Q: What does DFT-r2SCAN give for TaFeSn4 [P4/nbm]?
A: The B0 is 85 GPa.

Task: estimate the DFT-r2SCAN result for VCo [Pm-3m].
Answer: B0 210 GPa

Q: What does DFT-r2SCAN give for the Sc-Pd-Be compound ScPdBe2 [Fm-3m]?
A: The B0 is 130 GPa.

Task: estimate the DFT-r2SCAN result for Ti10NbW2MoN14 [P1].
Answer: B0 304 GPa

Q: What does DFT-PBEsol give for manganese hafnium molybdenum nitride (Mn2Hf3MoN3) [Cmme]?
A: The B0 is 271 GPa.

Task: estimate the DFT-r2SCAN result for GeMoO5 [P4/n].
Answer: B0 42 GPa

Q: What does DFT-r2SCAN give for ErVGe [P4/nmm]?
A: The B0 is 109 GPa.

Q: What does DFT-r2SCAN give for CsCe(BN2)(CN2) [P-1]?
A: The B0 is 46 GPa.